Np (P4/nmm): calculated and measured properties

Band gap. In the lab it is 0 eV (β, metallic, no gap). Calculations give 0.00 eV with LDA (VWN), 0.00 eV with WC, 0.00 eV with v2-sregTM, 0.00 eV with r2SCAN+SOC, 0.00 eV with BEEF-vdW, 0.00 eV with LDA+SOC, 0.00 eV with AM05, 0.00 eV with MS-B86bl, 0.00 eV with SOGGA11, 0.00 eV with DFT-PBEsol, 0.00 eV with DFT (LDA), 0.00 eV with DFT-r2SCAN, 0.00 eV with PBEsol+SOC and 0.00 eV with DFT-HSE06.